Simulation summary

formula & theory & remark & work of separation [J/m²] \\
\hline
tetragonal CoPt(100) on top of half-Heusler TmNiSb(110) & r2SCAN+rVV10 & this method failed a lab check: work of separation & 3.67 \\